DFT results

Ba$_2$SbVO$_6$ (P4/mmm, #123)
functional: GGA-PBE
net magnetic moment μ: 0.14 μB/atom

Hf$_2$Sn$_2$Se$_3$S$_5$ (Cm, #8)
functional: PBE+D3(BJ)
lattice parameter a: 13.03 Å
b lattice parameter: 7.353 Å
cell length c: 5.875 Å
density ρ: 5.858 g/cm3
mean nearest-neighbour (NN) spacing: 2.582 Å
β angle of the conventional unit cell: 92.47 °

BeCo2Si (Fm-3m), on the lattice of MnCo2Si
functional: GGA-PBE
near-Fermi-level density of states (DOS, window half-width ≈ 0.2 eV): 0.549 states/eV per atom
mean carrier speed at the Fermi energy: 2.625 10⁵ m/s
max. atomic spin moment m$_s$: 0.000 μB

CuAlI$_4$, sheet, both in-plane lattice constants changed by +0.5%
functional: HSE03
E$_{vac}$ − E$_{VBM}$: 5.62 eV

BaPdNiAs2 (I-4m2), +1% biaxial strain in the (110) plane
functional: GGA-PBEsol
atomic volume: 20.7 Å³/atom

Ag2TaNbO6 (R3), +3.6% biaxial strain in the (0001) plane, other dimensions held
functional: HSE06@PBE
calculated E$_{gap}$: 3.81 eV

Ru5Si3 (Pbam)
functional: LDA
calculated E$_{gap}$: 0.00 eV

Tm$_2$Co$_7$In$_{16}$ (Cmmm, #65)
functional: GGA-PBE
atomic volume: 20.2 Å³/atom